Within PBEsol+D3(BJ), the monoclinic Cd2Au3 (0 0 1) surface in C2/m, monoclinic (4.7 Å thin film) (remark: doubtful: it includes the strain energy of another functional's geometry) is found to have a γ_surf of 1.52 J m-2.
Within PBEsol, the trigonal IrRu2 (0001) surface in P-3m1, trigonal (19.7 Å thin film) is found to have a γ_surf of 3.25 J m-2.
Within PBE, the (111) surface of Mo in Im-3m (6.3 Å film) (remark: doubtful: it includes the strain energy of another functional's geometry) is found to have a γ_surf of 3.12 J m-2. In the lab, Mo (Im-3m) shows a mean surface energy of 1.96 J/m² (at melting point).
Within PBE+D3(BJ), the rhombohedral ordered Cd0.5Zn0.5S (11-20) surface in R3m, rhombohedral (4.0 Å thin film) is found to have a γ_surf of 0.53 J m-2.
Within PBE, the (010) surface of Ga3InN4 in Cm (6.6 Å film) is found to have a γ_surf of 1.37 J m-2.
the tetragonal Mo2WNb2 (1 0 1) surface in I4/mmm, tetragonal (12.6 Å thin film) was studied in MACE-MPA-0 (machine-learned potential), where its γ_surf equals 2.95 J m-2.
Within r2SCAN, the orthorhombic ordered Hf0.5Ti0.5Si (0 1 0) surface in Pmc21, orthorhombic (10.2 Å thin film) (remark: doubtful: it includes the strain energy of another functional's geometry) is found to have a γ_surf of 2.48 J m-2.
the half-Heusler FeTaSb (1 1 0) surface (14.7 Å thin film) was studied in PBE (remark: doubtful), where its γ_surf equals 2.04 J m-2.
the trigonal barium zirconium sulfide (11-20) surface in P3m1, trigonal (8.9 Å thin film) was studied in PET-OMat-S (machine-learned potential), where its γ_surf equals 0.04 J m-2.
Within PBE+D3(BJ), the trigonal SnSi4C3Ge2 (11-20) surface in P3m1, trigonal (6.9 Å thin film) (remark: doubtful: it includes the strain energy of another functional's geometry) is found to have a γ_surf of 0.89 J m-2.
The (001) surface of Li4NH in I41/a (7.4 Å film) was studied in LDA, where its γ_surf equals 1.00 J m-2.
Within PBE, the monoclinic NiKS2 (0 0 1) surface in C2/c, monoclinic (7.6 Å thin film) is found to have a γ_surf of 0.41 J m-2.
Within r2SCAN, the monoclinic titanium monoxide (1 0 0) surface (14.1 Å thin film) (remark: doubtful: it includes the strain energy of another functional's geometry) is found to have a γ_surf of 2.45 J m-2.
the tetragonal NiFeMn (1 1 0) surface in I4mm, tetragonal (8.6 Å thin film) was studied in MACE-MPA-0 (machine-learned potential), where its γ_surf equals 2.31 J m-2.
The (001) surface of Bi2Se3 in Pnma (11.4 Å film) was studied in PBE, where its γ_surf equals 0.21 J m-2.
Within PBE, the rhombohedral ordered Sc0.5In0.5N (11-20) surface in R-3m, rhombohedral (8.1 Å thin film) (remark: doubtful: it includes the strain energy of another functional's geometry) is found to have a γ_surf of 2.08 J m-2.